rhombohedral AlRhO3 (#160) / HSE06 / calculated band gap 3.9 eV
Zn3TiSn2N6 (Pmc21) / HSE06 / calculated band gap 2.2 eV
trigonal GeSi2O6 (#145) / HSE06 / calculated band gap 6.6 eV
orthorhombic MgSnAsP (#24) / DD-r2SCANH with spin-orbit coupling / calculated band gap 1.9 eV